Simulation summary

crystal; symmetry; theory; result
BeCN2; I-42d, tetragonal; r²SCAN; "calculated density 2.16 g/cm³; energy above the convex hull of competing phases 61 meV per atom; energy of cohesion 5.78 eV per atom"
RhAlLa2O6; P2_1/c, monoclinic; r2SCAN+rVV10; "calculated density 7.21 g/cm³; energy above the convex hull of competing phases 16 meV per atom; energy of cohesion 6.57 eV per atom"
Cr5LiS8; F-43m, cubic; r²SCAN; "calculated density 3.44 g/cm³; energy above the convex hull of competing phases 57 meV per atom; energy of cohesion 4.10 eV per atom; N(EF) 0.39 per eV per atom"
HgKCsTe2; I-4m2, tetragonal; r²SCAN; "calculated density 5.14 g/cm³; energy of cohesion 2.09 eV per atom"